SiC adsorbed on the Al/Ir-terminated IrAl(110) surface; optB88-vdW//rev-vdW-DF2 (remark: the same calculation in rev-vdW-DF2 missed its lab check); E_f [CH4(g)/SiH4(g)/H2(g) reference]: 1.88 eV
silanol-terminated SiO2 (α-cristobalite, (101) face) with 4.9 single ≡Si–OH sites per nm², P atom (in F4P; bonded to 4 F, and to O of the surface) of reacted PF5 (split into F4HOP (with OH from the slab, with no bond to the surface) and F (on Si)), coverage 0.61 per nm²; PBEsol ΔSCF on r2SCAN+rVV10 geometries (remark: its lab check passed, but had no case like this; other products may be lower); P 2p3/2 XPS peak position on a binding-energy scale zeroed at the adsorbate-free surface's vacuum level and calibrated with one measured line: 142.04 eV
interstitial O at the asymmetric 35.4° grain boundary (1 -4 1)/(-11 -4 5) (Σ27) in bcc Mo, site ranked 46 of 87 from the most stable by a learned potential, 0.79 solute atoms per nm²; RPBE (remark: not checked against measurements; the solute changed the boundary's structure); impurity segregation energy from the most stable site in the molybdenum bulk (negative if the impurity is bound): -1.62 eV
amorphous multicomponent oxide with In, Ga and Zn cations in a mole ratio of 1:3:6, Zn atom (bonded to 3 O; to 4 O without the defect; 2.92 Å from the defect) at an O vacancy (charge +2; the missing O was bonded to 1 Ga and 3 Zn; nearest metals Ga at 2.1 Å, Zn at 2.4 Å, Zn at 2.4 Å, Zn at 2.6 Å and Zn at 2.9 Å); LAK on r2SCAN geometries (remark: such values missed their lab check; a learned potential made the glass; includes a lasting rearrangement of the glass); QCC C_Q for Zn-67: 41.8 MHz
hydroxylated β-Ga2O3(010), with 5.8 terminal OH and 5.8 bridging OH per nm², Hf atom (in C6H18HfN3; bonded to 3 N, and to 4 O of the surface) of the adsorbed product of the step O-H* + Hf(NMe2)4 → O-Hf(NMe2)3* + HNMe2, coverage 0.73 per nm²; r2SCAN+rVV10 (remark: the product may have lower forms); minimum bond distance r_min(Hf–N): 2.05 Å; length of the longest hafnium–nitrogen bond: 2.36 Å; closest Hf–O contact distance to the surface: 2.14 Å; d_max(Hf–O) to the surface: 2.62 Å; height h above the top non-H atom of the adsorbate-free slab: 0.2 Å
clean (0001) surface of ruthenium, surface Ru atom (bonded to 9 Ru, and to B and Cl of the adsorbate; 0.1 Å above the adsorbate-free surface's top heavy atom; one of 2 alike) beside reacted BCl3 (split into BCl2 (on Ru) and Cl (on Ru)), coverage 0.99 per nm²; r2SCAN on r2SCAN+rVV10 geometries (remark: other products may be lower); ground-state Bader charge of Ru: 0.07 e; Bader charge on Ru in the core-hole state, including the charge of the hole: -0.22 e
vacuum-separated ZrO2 (011) slab containing 8 cation planes and constructed from the non-centrosymmetric orthorhombic structure (space group Pca2_1), polar axis c, at -1.5% biaxial strain, bare, faces named by its polarization as cut; r2SCAN+rVV10 (remark: not checked against measurements); σ11 for bulk material strained to match the film (axis 1 along the 5.19 Å in-plane cell edge, tension positive): -6.21 GPa; in-plane stress perpendicular to the 5.19 Å cell edge in the bulk crystal at the same strain (tensile positive): -5.15 GPa; magnitude of the in-plane shear stress along the 5.19 Å cell edge in the bulk crystal at the same strain: 0.01 GPa
native oxide of molybdenum, modeled as amorphous MoO3 with 4.1 OH per nm², reaction Ru(chd)(CO)3 → Ru(chd)(CO)2* + CO (Ru(chd)(CO)3 = tricarbonyl(1,3-cyclohexadiene)ruthenium), 1.46 nm² cell, gas at 10 Pa; transition-state theory on optB88-vdW//r2SCAN+rVV10 (remark: r2SCAN+rVV10 missed its lab check on sticking probabilities; from a constrained structure, not a true saddle; one patch of a glass that a learned potential made; with estimated vibrations); base-10 logarithm of the reactive sticking coefficient, 250 °C: -3.5
interstitial H in amorphous InGaZnO4 (cooled at 3 K/ps); DD-PBE0 (remark: a learned potential made the glass; the activation energy is too high, to judge by measurements); standard deviation among samples of the long-range migration barrier measured from the deepest site, charge +1: 0.19 eV
a-Al2O3 with a surface OH coverage of 7.2 per nm², reaction O-H* + AlMe2(OiPr) → O-AlMe(OiPr)* + CH4 (AlMe2(OiPr) = isopropoxodimethylaluminium) at a full inhibitor layer of acetylacetone (enol) (bound by Hacac + OH* → C5H7O2* + H2O; 3.6 per nm²), 1.11 nm² cell, gas at 10 Pa; transition-state theory on HSE06-D3(BJ)//r2SCAN+rVV10 (remark: not checked against measurements; one patch of a glass that a learned potential made; the slab has a lower form; with estimated vibrations); Arrhenius activation energy for reaction from the adsorbed state (250 °C): 1.71 eV; base-10 logarithm of the unimolecular rate constant from the adsorbed state in s⁻¹ at 250 °C: -3.4; log10 of the reverse rate constant in s⁻¹ at 250 °C: -5.2; base-10 logarithm of the reactive sticking coefficient, 250 °C: -10.1
Ge(111) with a monolayer of H (one on each outermost Ge atom), etch step (*Ge)3GeH + HBr(g) → (*Ge)2GeHBr + *GeH (HBr breaking the Ge-Ge back bond), 1.25 nm² cell; HSE06-D3(BJ)//r2SCAN+rVV10 with a ωB97M-V cluster correction (remark: r2SCAN+rVV10 missed its lab check on barriers); activation energy Ea with respect to the adsorbed reactant state: 1.78 eV; energy of the transition state with respect to the infinitely separated reactants: 1.63 eV; backward barrier: 1.47 eV; overall forward barrier (maximum energy rise between any two states in reaction order): 1.78 eV
amorphous In-Ga-Zn oxide (In:Ga:Zn = 3:2:1), In atom (neighbours O at 2.11, 2.15, 2.17, 2.23 and 2.25 Å; H at 1.93 Å; nearest metal In at 3.09 Å; 1.93 Å from the defect) at an O vacancy holding one H (charge +1; as H on metal; the missing O was bonded to 2 In and 2 Ga; nearest metals Ga at 2.1 Å, In at 2.2 Å, In at 2.2 Å, Ga at 2.4 Å and In at 3.5 Å); LAK ΔSCF on r2SCAN geometries (remark: not checked against measurements; a learned potential made the glass; without the cell's charged background, about 0.2 eV higher per unit of positive charge); In 3d XPS binding energy shift vs. the mean over In atoms in the defect-free film: 0.02 eV
LiNbO3 (lithium niobate) (R3c), LiNbO3-type structure, in shear on (0001) along [1-100], other stresses relaxed; DFT-PBEsol; Cauchy shear stress at 15.8% shear strain: 6.06 GPa; Cauchy shear stress at 17.5% shear strain: 5.76 GPa
amorphous multicomponent oxide with In, Ga and Zn cations in a mole ratio of 3:1:1, In atom (bonded to 5 O; 3.83 Å from the defect) at interstitial H (charge -1; as H on metal; nearest metals In at 1.8 Å, In at 2.2 Å, Ga at 2.6 Å, In at 2.8 Å and In at 3.4 Å); DFT-r2SCAN (remark: not checked against measurements; a learned potential made the glass; usually not the lowest form at this charge; includes a lasting rearrangement of the glass; without the cell's charged background, about 0.2 eV higher per unit of positive charge; with the core hole its sign may differ); initial-state In 1s core-level shift (CLS) from the mean In binding energy in the defect-free film: -0.13 eV; initial-state ΔBE(In 1s) vs. the same atom without the defect: 0.05 eV
gas-phase dissociation AlCl2(dmp) → AlCl2 + dmp, dmp: 3-dimethylaminopropyl; PBE0-D3(BJ)//ωB97X-D3(BJ) (remark: not checked against measurements); bond dissociation energy at 0 K: 4.59 eV
Si(001)-(2×1):H surface, apart from the reacting sites, reaction AsH3(g) → AsH2* + H* (dissociative adsorption) at the two atoms of one dimer (bare Si and bare Si), 2.36 nm² cell; transition-state theory on rev-vdW-DF2//r2SCAN+rVV10 (remark: r2SCAN+rVV10 missed its lab check on barriers); log10 of the surface reaction rate constant in s⁻¹, starting from the adsorbed state, at 800 °C: 10.8; log10 of the surface reaction rate constant in s⁻¹, starting from the adsorbed state, at 1000 °C: 11.1